Simulation summary

When Nb migration by the vacancy mechanism in IrAl [Pm-3m] (on Ir's site, paired with a vacancy of Ir) is calculated with RPBE on r2SCAN geometries, the μ(Nb) at the transition state is 0.49 μ_B.
We ran r²SCAN on an added Nb atom in tetragonal MoSi2 [I4/mmm, No. 139] (having taken the site of one Mo, which it pushed off) and found that its magnetic moment on the Nb atom is 0 μ_B, its trace of the relaxation volume tensor is 30.6 Å^3, its shortest niobium-silicon distance is 2.49 angstrom and its shortest niobium-molybdenum distance is 3.22 angstrom.